compound & symmetry & system & method & remark & result \\
\hline
near-interface N_O with added F in a-SiO$_{2}$/a-InGaZnO$_{4}$ (model 2) & - & 1.5 Å into the amorphous InGaZnO4 from interface 1 & DFT-HSE06 & one site in one model; this method missed its lab check & Fermi contact coupling of 14N at the atom carrying the most spin, charge state +3 39.8 MHz \\
electron-impact fragmentation of RuO$_{2}$Br gas into the cation RuOBr⁺ and the atomic anion O⁻ & - & - & ωB97M-V//ωB97X-D3(BJ) & not checked against measurements; unsure, as CCSD(T) disagrees; a ground state's spin is unsure & thermochemical threshold E$_{th}$(0 K) 12.15 eV \\
monoclinic (P21/c) ZrO2 with Nb on 3.12% of the cation sites and N on 1.56% of the anion sites & - & stress-free, one quasi-random Zr31NbO63N cell & DFT-HSE06 & - & average clamped static dielectric constant 19.8; lowest principal clamped static permittivity ε^S 16.3; intermediate principal low-frequency dielectric constant at constant strain, ionic plus electronic 20.8; ε$_{max}$^S (static, largest principal value) 22.2 \\
amorphous oxide with a metal composition of In:Ga:Zn = 3:2:1 & - & O atom (bonded to 2 In, 1 Ga and 1 Zn; 2.86 Å from the defect) at an O vacancy holding one H (charge +1; as H on metal; the missing O was bonded to 2 In and 1 Zn; nearest metals In at 1.9 Å, Zn at 2.3 Å, In at 2.6 Å, Ga at 2.9 Å and Ga at 3.3 Å) & DFT-r2SCAN & not checked against measurements; a learned potential made the glass; includes a lasting rearrangement of the glass; without the cell's charged background, about 0.2 eV higher per unit of positive charge; with the core hole its sign may differ & initial-state O 1s core-level shift (CLS) from the mean O binding energy in the defect-free film 1.06 eV; O 1s binding energy shift in the initial-state approximation, relative to the same atom without the defect 0.09 eV \\
monoclinic HfO$_{2}$ & #14 & Zr–vacancy pair moving on the Hf sublattice, path: the lowest for long-range travel along one line, charge -4 & DFT-HSE06 & a rival form or path lies close; not checked against measurements & lowest principal component of the activation elastic dipole tensor, transition state minus the orientation average of the ground state (positive if the crystal expands) -15.1 eV; intermediate principal component of the activation elastic dipole, saddle point minus orientation-averaged ground state (positive if it expands the crystal) 2.5 eV; largest principal value of the saddle-point elastic dipole tensor relative to the orientationally averaged ground-state dipole tensor (positive for lattice expansion) 8.1 eV \\
gas-phase ion-pair process e⁻ + InH(OH)$_{2}$ → InH(OH)⁺ + OH⁻ + e⁻ & - & - & PBE0-D3(BJ)//ωB97X-D3(BJ) & not checked against measurements & thermochemical threshold E$_{th}$(0 K) 9.13 eV \\
the aqueous cleavage of the Si-O bond of Si(CH3)(OH)2-OSi(OH)3 (a cluster model of a low-k organosilicate) by H3PO4 & - & 3 further explicit waters, etchant at 1 mol/L, associative path & LC-ωPBE-D3(BJ)/SMD//B3LYP-D4 & this method missed its lab check & G$_{rel}$ of the reactant complex (RC) at 25 °C, with the infinitely separated reactants set to zero 20.2 kJ/mol; ΔG$_{IM}$ relative to the sum of the isolated reactants (adduct intermediate, T = 25 °C) 73.2 kJ/mol; Gibbs free energy ΔG at 25 °C of the second transition state, in which the Si–O bond breaks and H is transferred, referenced to infinitely separated reactants 84.0 kJ/mol; Gibbs free energy change from the separated reactants to the product complex at 25 °C 18.3 kJ/mol \\
Al_4 on clean InP(110) & - & lowest heaped or upright form & r²SCAN+rVV10 & the heaped form may be barely stable, or a saddle & minimum Al-Al interatomic distance in the cluster 2.67 Å; shortest distance to a surface P atom 2.42 Å; Bader charge transfer from the cluster to the support (positive when the cluster loses electrons) 2.97 e; Hirshfeld net spin population N↑ − N↓ of the cluster 0.0 μB; cluster–support adhesion energy, E$_{adh}$ (gas-phase cluster fixed in the adsorbed geometry as reference, positive for binding) 5.10 eV \\
clean Ru(0001) & - & reaction Ru(EtCp)2 → C14H17Ru* + H* (by C-H scission; Ru(EtCp)2 = bis(ethylcyclopentadienyl)ruthenium) at a full inhibitor layer of pivalic acid (bound by tBuCOOH → C5H9O2* + ½ H2; 3.8 per nm²), 1.57 nm² cell, gas at 10 Pa & transition-state theory on r²SCAN+rVV10 & not checked against measurements; an unconfirmed saddle; assumes that the H is carried off; the inhibitors move aside, over an unknown barrier; with estimated vibrations & log10 of the site-normalized net reaction rate in s⁻¹ at 150 °C, with competing channels neglected -3.1; log10 of the site-normalized net reaction rate in s⁻¹ at 250 °C, with competing channels neglected -2.9; log10 of the site-normalized net reaction rate in s⁻¹ at 350 °C, with competing channels neglected -2.6 \\
the reaction Al(CH3O)Cl2* → Al(CH3O)Cl* + Cl* on Al-terminated Al3Ta(110) & - & - & rev-vdW-DF2 & - & d$_{TS}$(Al-Cl), breaking bond 4.23 Å; magnitude of the TS imaginary frequency with the slab atoms held fixed 61 1/cm; q$_{ads}$(TS), net Bader charge -1.18 e; E$_{ZPE}$(TS) − E$_{ZPE}$(IS) -0.01 eV \\
Al$_{0.67}$Sc$_{0.33}$N:La (8.33 cat%), layered hexagonal structure with the layers fixed flat & - & clamped to the wurtzite phase's (0001) plane at +2% biaxial strain, one quasi-random Al28Sc16La4N48 cell & DFT-r2SCAN & not checked against measurements & ΔE vs. wurtzite film 200.6 meV per formula unit \\
amorphous Si$_{3}$N$_{4}$ film surface (4.3 NH$_{2}$/nm² and 4.3 NH/nm²) against amorphous SiO$_{2}$ film surface (4.1 OH/nm²) & - & initial uptake of (ethylcyclopentadienyl)(pyrrolyl)ruthenium with no inhibitor, precursor at 10 Pa & transition-state theory on r²SCAN+rVV10 (no better than guessing on published processes) & this method missed its lab check on sticking probabilities; first steps on ideal surfaces, not a film's selectivity; one patch of a glass that a learned potential made; the slab has a lower form; this approach missed its lab check on selectivity; uptake on SiO2 is rough & decadic logarithm of the uptake rate ratio r(Si$_{3}$N$_{4}$)/r(SiO$_{2}$) at 250 °C -9.1; decadic logarithm of the uptake rate ratio r(Si$_{3}$N$_{4}$)/r(SiO$_{2}$) at 350 °C -7.6 \\